{"compound": "TaNi7As2", "space_group": "I4/mmm", "system": "(100) surface, 7.3 Å film", "method": "HSE06", "density of states N(E) averaged over approximately EF ± 0.2 eV [states/eV per atom]": 0.375}
{"compound": "Y2Ge3N4O3", "system": "(100) surface slab, around 8 Å in thickness, indices relative to the ordered structure's axes", "method": "HSE03", "ionisation energy [eV]": 5.15}